Calculated properties

IrRh6Cr5 (Immm) by r2SCAN → plasma frequency 3.70 eV, rms Fermi velocity 3.04 ×10⁵ m/s, resistivity times mean free path 12.4 ×10⁻¹⁶ Ω m², lowest plasma frequency 3.39 eV, highest plasma frequency 4.21 eV, resistivity times mean free path along best axis 9.41 ×10⁻¹⁶ Ω m²